Calculations on InCeBa3S6 (space group R-3c) with r²SCAN+rVV10 yield a band centre from the valence band top (filled shells, In 5s) of -7.50 eV, an electrons per atom (filled shells, In 5p) of 1.6, an electrons per atom (filled shells, S 3p) of 5.1 and a band centre from the valence band top (filled shells, S 3p) of -3.08 eV.
With r²SCAN+rVV10, we obtain for PaBeCsSe4 (space group P2_1/m) a band centre from the valence band top (filled shells, Se 4p) of -2.37 eV.
With r²SCAN+rVV10, we obtain for YAgKBr6 (space group C2) a band centre from the valence band top (filled shells, Br 4p) of -1.69 eV.
With r²SCAN+rVV10, we obtain for HgYRbCl6 (space group P-31c) a band centre from the valence band top (filled shells, Cl 3p) of -1.36 eV.
Calculations on ordered PbI1.75Br0.25 (space group P3m1) with r²SCAN+rVV10 yield a band centre from the valence band top (filled shells, Br 4p) of -2.14 eV.
Calculations on Sn3MgCu2S8 (space group R-3m) with r2SCAN yield a band centre from the valence band top (filled shells, S 3p) of -3.00 eV.
Calculations on In2Te2S (space group C2/m) with r²SCAN+rVV10 yield a band centre from the valence band top (filled shells, Te 5p) of -1.85 eV, an electrons per atom (filled shells, S 3p) of 4.7 and a band centre from the valence band top (filled shells, S 3p) of -1.98 eV.
With r2SCAN, we obtain for ZnMgSi2As4 (space group I-4) a band centre from the valence band top (filled shells, As 4p) of -2.68 eV.
With r²SCAN+rVV10, we obtain for UHSeS (space group R3m) a band centre from the valence band top (filled shells, Se 4p) of -2.03 eV, an electrons per atom (filled shells, S 3p) of 4.2 and a band centre from the valence band top (filled shells, S 3p) of -2.56 eV.
Calculations on AlCaRbTe3 (space group Cmcm) with r²SCAN+rVV10 yield a band centre from the valence band top (filled shells, Te 5p) of -1.74 eV.
With r²SCAN+rVV10, we obtain for AcSI (space group R-3m) a band centre from the valence band top (filled shells, I 5p) of -1.35 eV.
Calculations on InTlCs2Cl4 (space group P2/m) with r²SCAN+rVV10 yield a band centre from the valence band top (filled shells, In 5s) of -2.02 eV, an electrons per atom (filled shells, In 5p) of 0.7, an electrons per atom (filled shells, Cl 3p) of 5.6 and a band centre from the valence band top (filled shells, Cl 3p) of -2.17 eV.
With r²SCAN+rVV10, we obtain for ScCuRb2Cl6 (space group Fm-3m) a band centre from the valence band top (filled shells, Cl 3p) of -3.81 eV.
With r²SCAN+rVV10, we obtain for InSeS (space group P2_1/c) a band centre from the valence band top (filled shells, S 3p) of -2.19 eV.
Calculations on ordered PbI1.5Cl0.5 (space group P-3m1) with r²SCAN+rVV10 yield a band centre from the valence band top (filled shells, Cl 3p) of -2.49 eV.
Calculations on vacancy-ordered double perovskite Rb2TeBr6 (space group Fm-3m) with r²SCAN+rVV10 yield a band centre from the valence band top (filled shells, Br 4p) of -1.78 eV.
With r2SCAN, we obtain for CoLaS3 (space group Pnma) a band centre from the valence band top (filled shells, S 3p) of -3.61 eV.
Calculations on RbCaBiCl6 (space group P-31c) with r²SCAN+rVV10 yield a band centre from the valence band top (filled shells, Cl 3p) of -1.42 eV.
With r²SCAN+rVV10, we obtain for K6InBi3 (space group P-1) a band centre from the valence band top (filled shells, Bi 6s) of -9.54 eV, an electrons per atom (filled shells, Bi 6p) of 4.4 and a band centre from the valence band top (filled shells, Bi 6p) of -0.69 eV.
Calculations on BiYb2Cs2As (space group P4mm) with r²SCAN+rVV10 yield a band centre from the valence band top (filled shells, As 4p) of -2.50 eV.
Calculations on SnAg2Te2 (space group Pm) with r²SCAN+rVV10 yield a band centre from the valence band top (filled shells, Te 5s) of -11.51 eV, an electrons per atom (filled shells, Te 5p) of 4.6 and a band centre from the valence band top (filled shells, Te 5p) of -2.92 eV.
Calculations on IrAg2TlCl6 (space group R-3) with r²SCAN+rVV10 yield a band centre from the valence band top (filled shells, Ir 5d) of -2.37 eV, an electrons per atom (filled shells, Cl 3p) of 5.4 and a band centre from the valence band top (filled shells, Cl 3p) of -3.41 eV.
With r²SCAN+rVV10, we obtain for Sb2Te3 (space group C2/m) a band centre from the valence band top (filled shells, Te 5p) of -2.70 eV.
With r²SCAN+rVV10, we obtain for ThTe2Br2 (space group C2/m) a band centre from the valence band top (filled shells, Te 5p) of -2.20 eV, an electrons per atom (filled shells, Br 4p) of 5.2 and a band centre from the valence band top (filled shells, Br 4p) of -3.50 eV.
Calculations on BiAuS2 (space group Cm) with r²SCAN+rVV10 yield a band centre from the valence band top (filled shells, S 3p) of -2.80 eV.
Calculations on AgPbSbS3 (space group P21/c) with r2SCAN yield a band centre from the valence band top (filled shells, Sb 5s) of -8.64 eV, an electrons per atom (filled shells, Sb 5p) of 2.4, an electrons per atom (filled shells, S 3p) of 4.7 and a band centre from the valence band top (filled shells, S 3p) of -3.06 eV.
Calculations on Li2KAsBr6 (space group R-3) with r²SCAN+rVV10 yield a band centre from the valence band top (filled shells, Br 4p) of -1.59 eV.
Calculations on MnBiFrCl6 (space group P312) with r²SCAN+U+rVV10 yield a band centre from the valence band top (filled shells, Cl 3p) of -1.99 eV.
With r²SCAN+rVV10, we obtain for In3SI7 (space group P3m1) a band centre from the valence band top (filled shells, I 5p) of -1.55 eV.
With r²SCAN+rVV10, we obtain for SnSr2Te4 (space group Ama2) a band centre from the valence band top (filled shells, Te 5p) of -1.59 eV.
Calculations on TlAg2CdCl8 (space group P2/m) with r²SCAN+rVV10 yield a band centre from the valence band top (filled shells, Cd 4d) of -7.42 eV, an electrons per atom (filled shells, Cl 3p) of 5.5 and a band centre from the valence band top (filled shells, Cl 3p) of -2.47 eV.
With r²SCAN+rVV10, we obtain for GaScTe3 (space group Pnma) a band centre from the valence band top (filled shells, Te 5s) of -11.01 eV, an electrons per atom (filled shells, Te 5p) of 4.4 and a band centre from the valence band top (filled shells, Te 5p) of -2.43 eV.